Simulation summary

NaRuO₃ in R3̄c by DFT-PBEsol (remark: not the ground state) → density of states within about 0.4 eV of the Fermi energy 0.708 states/eV per atom, spin polarisation near the Fermi level 9.35 %, max. atomic spin moment m_s 0.320 Bohr magnetons